Computed values

With r2SCAN+rVV10, we obtain for Mg_3 cluster on 1L-MoSe2 (prior to any reaction with the substrate) (remark: this method missed its lab check) a ΔE(upright or heaped − flat-lying) of 0.50 eV.

With r2SCAN+rVV10, we obtain for a 6-atom Pd cluster on β-Si3N4(10-10) with 4.5 NH2 and 4.5 NH per nm² (unreacted with the surface) (remark: this method missed its lab check; an atom lies within the surface; a lower flat form between the capping groups may have been missed; the flat form isn't level) a ΔE(upright or heaped − flat-lying) of -0.84 eV.